DFT results

N dangling bond (backed by two Si) near the interface of nitrided SiO2 on Si0.75Ge0.25(110) strained to Si, z = 0.2 Å into Si0.75Ge0.25, with z = 0 at interface 2
functional: HSE06
remark: one site in one model; the defect moves or rebonds away from this site; this method failed its lab check on Si and SiC
vertical charge transition level above the Si0.75Ge0.25 VBM (charge +1 → 0): 0.58 eV
relaxation energy after the vertical transition from charge +1 to 0: 0.23 eV
vertical charge transition level above the Si0.75Ge0.25 VBM (charge 0 → +1): -0.07 eV
relaxation energy after the vertical transition from charge 0 to +1: 0.43 eV
mass-weighted distortion ΔQ (+1/0): 2.8 amu^½ Å